When the (110) surface of RuRh2Co (space group P4/mmm) (3.7 Å film) is calculated with LDA (remark: doubtful: it includes the strain energy of another functional's geometry), the surface energy is 3.07 J/m2.
When MgLa2NbO6 (space group R-3) is calculated with r2SCAN+rVV10, the mean density of states in a window of roughly ±0.2 eV centred on E$_{F}$ is 0.445 states/eV per atom.
When the (100) surface of KAuBr3 (space group C2/m) (10.8 Å film) is calculated with HSE06, the theoretical lowest direct band-gap energy E$_{dir}$ is 1.315 eV.
When the (100) face of Ga$_{2}$AlN$_{2}$As (space group Imm2, no. 44) (6.8 Å film) is calculated with vdW-DF-cx, the mean density of states in a window of roughly ±0.2 eV centred on E$_{F}$ is 0.074 states/eV per atom.
We ran r2SCAN on a neutral vacancy on the Ge sublattice (site 2 of 3) in Sn$_{3}$Si$_{4}$Ge$_{7}$ (space group R3, no. 146) (28-atom cell) (remark: doubtful: a label or description may not fit the structure that was computed) and found that its net μ$_{spin}$ per cell is 0.500 Bohr magnetons and its largest local magnetic moment (spin contribution) is 0.208 Bohr magnetons.
We ran r2SCAN on SrAg2AlSe4 (space group I222) and found that its atomic volume is 24.7 Å^3/atom.
We ran PET-OMat-S (machine-learned potential) on a Ta dopant on a Hf site in CrHfAs$_{2}$ (space group P-3m1, no. 164) (1 in 8) and found that its ΔE$_{sub}$ is 1.32 eV.
We ran r2SCAN-L on a Zr dopant on a Pd site (site 1 of 2) in alpha-NbPd$_{3}$ (1 in 27) (remark: doubtful: it includes the strain energy of another functional's geometry) and found that its ΔE$_{sub}$ is 0.50 eV.